First-principles data

A15 Mo3Al (Pm-3n) / r2SCAN / average DOS within approximately ±0.4 eV of the Fermi level 0.427 states/eV per atom
(11-20) CsTlZn2Sb2 surface (P-3m1), thickness t = 9.0 Å / PBEsol / valence band maximum below the vacuum level 3.57 eV
Ta3Nb2Au (P4/mmm), (101) surface, 12.6 Å film / r2SCAN+SOC / specific surface energy 2.51 J m-2
(100) InAlAsSb surface (Pmn21), thickness t = 15.1 Å / LDA / EA 4.26 eV